First-principles data

According to DFT-HSE06, the (11-20) surface of Mg2CdZnTe4 [R3m] (4.5 Å film) has a computed bandgap of 3.29 eV.
At the HISS level, a (001) film of Pt3AgCu8 (about 13 Å thick ({111} on the underlying cubic axes), with Ir for the outermost Cu) shows a computed bandgap of 0.00 eV.
At the DFT-r2SCAN level, the (110) face of InNiSb [#216] (8.7-Å-thick slab) shows a computed bandgap of 0.00 eV.
At the DFT-HSE06 level, Al3InP4 [#25] shows a computed bandgap of 2.22 eV.